calcium scandium oxide Ca3Sc9O16 (Pm, no. 6) by r2SCAN meta-GGA -> volume 11.6 Å³ per atom
epsilon-triiron carbide by OFR2 -> maximum local moment m_max 1.99 μB, saturation magnetization 1.81 T, magnitude of the spin polarisation of the Fermi-level density of states 24 %, min(E_non-FM) − EFM 84 meV per magnetic atom [measured: Fe3C (Pnma): saturation magnetisation = 1.24 T (293 K)]
strontium rhodium germanide SrRh2Ge2 (I4/mmm, no. 139), (103) face by r2SCAN meta-GGA -> surface energy γ 1.12 J/m²
TiSi39C40 (Pm), (010) surface by r2SCAN meta-GGA -> ΔE_ads of undissociated CH4 at the r²SCAN level -0.37 eV